According to LDA on r2SCAN+rVV10 geometries, a free-standing (111)-cut slab of CaF₂-type CeO2 (Fm-3m) containing 4 cation planes (clean slab) (remark: not checked against measurements) has a surface energy (mean of both faces) of 1.02 J/m², an energy relative to the bulk cubic (fluorite, Fm-3m) phase of 406.2 meV per cation and a magnitude of the difference between its faces' vacuum levels of 0.00 eV.